{"formula": "tetragonal BaTiO3", "sg": "P4mm", "case": "Li on Ti's site", "xc": "r2SCAN", "remark": "the perfect host is probably unstable at 0 K; this charge state isn't settled", "net atomic charge of Li from Bader analysis, defect charge state 0 [e]": 0.89, "net atomic charge of Li from Bader analysis, defect charge state -3 [e]": 0.91}
{"formula": "α-cristobalite SiO2(101) with 4.9 single silanols per nm²", "case": "C atom (in C2H7NSSb; bonded to 3 H and N; one of 2 alike) of the adsorbed product of the step O-Sb(NMe2)2* + H2S → O-Sb(NMe2)(SH)* + HNMe2 (earlier: Sb(NMe2)3 binds at O-H and loses NMe2 as HNMe2), coverage 0.61 per nm²", "xc": "r2SCAN ΔSCF on r2SCAN+rVV10 geometries", "remark": "not checked against measurements; the product may have lower forms; less sure, as electrons probably drifted into a level that the hole pulls down", "core-level C 1s binding-energy shift (relative to C bonded to 3 H and N in gaseous Sb(NMe2)3) [eV]": 0.53, "final-state (screening) part of the C 1s shift (relative to C bonded to 3 H and N in gaseous Sb(NMe2)3) [eV]": -0.47}
{"formula": "Ga dangling bond with N_3 back-bonding and an added H, near the Si3N4-on-GaN(1-100) interface", "case": "0.6 Å into the GaN from interface 1", "xc": "HSE06", "remark": "one site in one model; a lower structure may be missing; not checked against measurements", "binding energy (bound if positive) versus interstitial H at a depth of 5.3 Å in GaN, Fermi energy at mid-gap of GaN [eV]": 0.23, "E_b (positive = bound) vs. H_i at 5.3 Å depth in GaN, E_F = E_CBM of GaN [eV]": 2.46}
{"formula": "adsorbed CHCHCCHCHCHC on Ni–Si-terminated NiSi(010) (lattice constants ordered b < a < c)", "xc": "rev-vdW-DF2", "remark": "the surface itself rearranges", "net charge of the adsorbed species by Bader analysis [e]": -3.19, "ΔWF on adsorption, 1.16 nm² per adsorbate [eV]": -0.80, "top harmonic vibrational frequency of the adsorbed species [cm^-1]": 3079}
{"formula": "MoOF4(a) → MoF4(a) + O(a) on the Mo(110) surface with a preadsorbed oxygen density of 10.7 atoms/nm²", "case": "1.12 nm² cell", "xc": "harmonic transition-state theory on r2SCAN+rVV10//rev-vdW-DF2", "remark": "the same calculation in rev-vdW-DF2 missed its lab check on clean surfaces' barriers; the layer rearranges into a higher form than its reference, and a lower one may exist; an adsorbed state may be short-lived; the layer has a lower arrangement that the search missed; may be too fast, as any rise to the separated fragments isn't counted", "log10(k_f/s⁻¹) at 200 °C": 3.4, "log10(k_f/s⁻¹) at 300 °C": 5.1, "log10(k_f/s⁻¹) at 400 °C": 6.2}
{"formula": "beta-gallium sesquioxide", "case": "Sb_Ga, on the Ga site with 6 O neighbours at a mean 2.00 Å, net spin 0 μB at charge +2 and 1 μB at charge +1", "xc": "HSE06", "remark": "one charge is never the lowest (negative U)", "ε(2+/1+) − E_v [eV]": 3.76, "E_c − ε(2+/1+) [eV]": 0.45}
{"formula": "HCOOH* → CHOH* + O* on Ir(111) precovered with 7.8 CO/nm²", "case": "1.03 nm² cell", "xc": "r2SCAN+rVV10//rev-vdW-DF2", "remark": "the same calculation in rev-vdW-DF2 missed its lab check on clean surfaces' barriers; the barrier may be too high, as the path starts above the reactants' lowest state; the layer rearranges into a higher form than its reference, and a lower one may exist", "barrier height from the adsorbed reactant to the transition state [eV]": 1.55, "transition-state energy relative to the gas-phase reactant [eV]": 0.75, "transition-state destabilisation relative to the clean surface, both energies referenced to the gas (positive = less stable) [eV]": 0.78}
{"formula": "amorphous In-Zn-O with In:Zn = 1:5", "case": "Zn atom (bonded to 5 O; 2.36 Å from the defect) at an O vacancy holding two H (charge +2; as one H on metal and a hydroxyl; the missing O was bonded to 2 In and 2 Zn; nearest metals Zn at 1.8 Å, In at 2.4 Å, In at 2.4 Å, Zn at 2.8 Å and Zn at 3.6 Å)", "xc": "r2SCAN", "remark": "not checked against measurements; a learned potential made the glass; without the cell's charged background, about 0.2 eV higher per unit of positive charge; with the core hole its sign may differ", "Zn 1s XPS binding energy shift (initial-state approximation) referenced to the mean of all Zn sites in the defect-free film [eV]": -0.07, "Zn 1s BE shift (initial state only, same atom, defective minus pristine) [eV]": 0.17}